Computed values

crystal  space group  case  functional  remark  result  expt.
lutetium lead chloride Lu2PbCl2  R-3m, No. 166  nanosheet, 1 layer  r2SCAN+D3(BJ)  -  cleavage energy 0.2 J/m2  -
HfSeHBr  -  neutral Hf vacancy in a sheet, 36-atom cell, from the pure elements  HSE06  -  formation energy 8.2 eV  -
sodium lithium telluride NaLiTe  P4/nmm, No. 129  -  HSE06  -  formation energy -1.1 eV/atom  -
intermetallic CoPt3Ni3  Imm2, No. 44  -  HISS  -  calculated band gap 0.0 eV  -
intermetallic FePt2Au  P4/mmm, No. 123  -  PBEsol  -  density of states within about 0.2 eV of the Fermi level 0.673 states/eV per atom; mean Fermi velocity 5.263 10⁵ m/s; spin polarisation near the Fermi level -35.40 %; shear modulus (Hill average) 65.34 GPa; Young's modulus (Hill average) 178.7 GPa; elastic constant C11 349.3 GPa  -
(001) In surface  P4132, No. 213  8.1 Å film  WC  doubtful: it includes the strain energy of another functional's geometry  surface energy 0.4 J/m2  In (I4/mmm): mean surface energy 0.63 J/m² (generally measured just below melting point)
(001) intermetallic CaMg4Pd2 surface  P42/mnm, No. 136  4.4 Å film  HSE06  -  calculated band gap 0.0 eV  -
K2HF  R-3m, No. 166  -  r2SCAN  -  calculated band gap 4.0 eV  -